Simulation summary

Task: estimate the PBEsol result for Ni3Fe2Mn2 [I4mm] (remark: doubtful).
Answer: lattice constant a 2.436 angstrom and lattice constant c 24.58 angstrom

Task: estimate the r2SCAN result for a germanium-on-arsenic substitution (next to 4 In) in ordered In0.6Ga0.4As0.4Sb0.6 [C2] (1-in-6 replacement).
Answer: lattice constant a 6.167 angstrom, unit cell dimension b 31.44 angstrom, lattice constant c 4.367 angstrom, ⟨d⟩ from the doped site to its 4 NNs 2.612 angstrom and per-atom volume change ΔV/V0 -0.255 %